Sr2Cu3Ge (R-3m), on the lattice of Sr2Pd3Ge; HISS; computed band gap: 0.0 eV
LiAuH2 (R-3m), -2% uniaxial strain along [11-20]; r2SCAN meta-GGA; average volume per atom: 11 Å3/atom